r²SCAN+rVV10 predicts that the reaction [C7H6O]* + Ru(tmm)(CO)3 → [C7H6O]Ru(tmm)(CO)2* + CO (Ru(tmm)(CO)3 = tricarbonyl(trimethylenemethane)ruthenium) at a full inhibitor layer of benzaldehyde (bound by benzaldehyde → benzaldehyde*; 2.2 per nm²) on bare TiN(100) (1.78 nm² cell) (remark: not checked against measurements; a higher saddle may lie on the way; an unconfirmed saddle; other bonds change too) has a transition-state energy (relative to the separated reactants) of 1.16 eV and an activation barrier (from the adsorbed state) of 1.69 eV.
optB88-vdW//r²SCAN+rVV10 gives HfCl4 adsorbed on a full inhibitor layer of pinacolborane (bound by HBpin + H* → BC6H12O2* + H2; 3.3 per nm²) on amorphous HfO2 with 6.7 OH per nm² (1.19 nm² cell) (remark: not checked against measurements; one patch of a glass that a learned potential made) a molecular adsorption energy (negative if bound) of -0.59 eV.
transition-state theory on optB88-vdW//r²SCAN+rVV10 gives MoOCl4 adsorbed on OCH<sub>3</sub>-terminated α-cristobalite SiO<sub>2</sub>(101) (4.9 OCH<sub>3</sub>/nm²) (1.63 nm² cell, gas at 10 Pa) (remark: not checked against measurements) a log10 of the equilibrium fractional coverage by the intact molecule, ignoring reactions (250 °C) of -6.8.